First-principles data

Within DD-PBE0 on HSE06 geometries, the vacancy–niobium complex (V_{O}–Nb_{Zr}) in monoclinic O2Zr (charge +2, spin 1/2, on the O site with 3 Zr at a mean 2.09 Å, about C1 symmetry) is found to have a spin population summed over all Nb atoms of 0.68 electrons, a spin population summed over all O atoms of 0.23 electrons and a spin population summed over all Zr atoms of 0.10 electrons.